| Formula | Symmetry | Functional | Average bond length from Se to its 3 closest atoms [Å] | Average bond length from S to its 3 closest atoms [Å] |
|---|---|---|---|---|
| monoclinic Zr2TaSeS4Te | No. 8 | r2SCAN+D3(BJ) | 2.645 | 2.529 |